* CoSnNb2O8 [C2/m]: HSE06, on the structure from r2SCAN+U, of the electrons alone, at long wavelengths refractive index 2.184, linear birefringence 0.308
* Ba4 C1 F22 N2 Ti4 [P-1, No. 2]: r2SCANh, of the electrons alone, at long wavelengths refractive index 1.640, linear birefringence 0.221
* Cu2 Mn1 O8 Ti2 [C2/m, No. 12]: HSE06, on the structure from r2SCAN+U, of the electrons alone, at long wavelengths refractive index 2.305, linear birefringence 0.284
* CmTiMoO6 [Pna21, No. 33]: HSE06, on the structure from r2SCAN+U, of the electrons alone, at long wavelengths refractive index 2.373, linear birefringence 0.078
* La2 Li1 S5 Sb1 [Pnma, No. 62]: r2SCAN, of the electrons alone, at long wavelengths refractive index 2.951, linear birefringence 0.222
* La4 O12 Ti3 [R-3, No. 148]: PBEsol, of the electrons alone, at long wavelengths refractive index 2.470, linear birefringence 0.163
* CaI2Cl4 [Imma]: HSEsol, of the electrons alone, at long wavelengths refractive index 1.803, linear birefringence 0.605
* Ge4 O4 Se5 Si1 Te1 [P-4, No. 81]: r2SCAN, of the electrons alone, at long wavelengths refractive index 1.859, linear birefringence 0.034